DFT results

formula, symmetry, case, theory, remark, result
Pt3Se4Te2, Cm, -, HSE06+D3(BJ), -, calculated E_gap 0.0 eV
(10-10)-oriented Mo2Zn surface, P-3m1, film 7.7 angstroms in thickness, HSE06 hybrid DFT, -, WF 3.7 eV
Pt8In2P, Cmmm, "Ge at the In position (Ge_In), 1/6 substitution", r2SCAN+D3(BJ)-ATM, -, electronic density of states near the Fermi level (within about 0.4 eV) 0.382 states/eV per atom
Mn3FeS6, R-3, "Ti substituting for Mn (site 1 of 2), 1 in 9", DFT-LDA, -, electronic density of states near the Fermi level (within about 0.4 eV) 0.882 states/eV per atom; spin polarisation of the electronic states near the Fermi level -36.71 %; net magnetic moment of the simulation cell (spin only) 31.08 μB; largest single-site spin moment (m_max) 3.136 μB
Hf2ZrRu3Co3Al3, Imm2, -, r2SCAN meta-GGA, -, E_form -0.7 eV atom⁻¹
(001)-oriented Rb2K2OBr2 surface, I4/mmm, film 8.6 angstroms in thickness, DFT (PBEsol), -, electron affinity (EA) 1.3 eV
Ba2Ag4BiAs3, P-4m2, "neutral Ag vacancy (V_Ag) (site 1 of 3), 30-atom host supercell, chemical potentials taken from the elemental phases", PET-OMat-S (machine-learned potential), -, formation enthalpy 0.5 eV
RhPtGe, F-43m, -, PET-OMat-S (machine-learned potential), -, E_form -0.5 eV atom⁻¹
Mn4Al3, -, "(001) film, approximately 10 Å thick, {100} in cubic notation, with cadmium replacing the outermost aluminum", TASK, doubtful, WF 3.8 eV
ScRhCoIn, F-43m, "neutral Co vacancy, 32-atom cell", r2SCAN meta-GGA, -, average outward relaxation of the first-neighbor shell around the defect -0.029 Å; largest displacement of a host atom 0.045 Å
Zr10Ga6C, P-31m, -, BEEF-vdW, -, electronic density of states near the Fermi level (within about 0.4 eV) 0.863 states/eV per atom
(001)-oriented marcasite-type nickel diselenide surface, -, film 5.4 angstroms in thickness, DFT-LDA, -, electronic density of states near the Fermi level (within about 0.2 eV) 0.579 states/eV per atom
Rb2MgHF3, -, "(100) film, approximately 10 Å in thickness, {100}-oriented in the parent tetragonal frame, cesium in place of the outermost rubidium", SOGGA, -, calculated E_gap 3.3 eV
Mg2VO3, C2/m, "neutral Mg antisite on the vanadium site (Mg_V), supercell of 48 atoms", HSE06 hybrid DFT, -, largest single-site spin moment (m_max) 2.282 μB
MnFeS2, P-4m2, "sheet, 1 ML", r2SCAN+SOC, -, electronic density of states near the Fermi level (within about 0.2 eV) 0.900 states/eV per atom; largest single-site spin moment (m_max) 3.663 μB; maximum absolute m_orb over all atomic sites 0.057 μB
Mg2PbSiP4, I-4, -, rMGGAC, -, hole effective mass (harmonic mean over directions) 0.416 mₑ